formula & space group & method & result \\
\hline
SnIn3Pt4Y2 & P-4m2 & r2SCAN & ε_2^inter(3 eV) 11; ε_2^inter(5 eV) 7.2 \\
Rb2Co(H2P2O7)2·2H2O & P-1 & r2SCAN+U & Curie–Weiss temperature -0.42 K \\